First-principles data

1. tetragonal In₂GaAl₂N₅ in I-4m2: TPSSh theoretical min. direct gap 1.661 eV